A two-dimensional (2D) nanosheet of brucite-type H2CoO2 (3L) was studied in rev-vdW-DF2, where its spin polarization near E_F equals -99.83 % and its largest local magnetic moment (spin contribution) equals 2.611 μB.

The (110) face of NiCoMn2 in P4/mmm, No. 123 (thickness t = 4.0 Å) was studied in DFT-PBEsol (remark: doubtful), where its spin polarization near E_F equals 22.52 %.